Calculated properties

Calculations on aluminum in an interstitial position (Al_i) in ZB InP (defect charge of +3) with DFT-HSE06 yield an Al–P distance to the 4 nearest P neighbors of 2.43 Å, a force constant k of the Al–P stretch (4 nearest P atoms) of 3.4 eV/Å², an Al–In distance to the 6 nearest In neighbors of 3.14 Å and a force constant k of the Al–In stretch (6 nearest In atoms) of 2.0 eV/Å².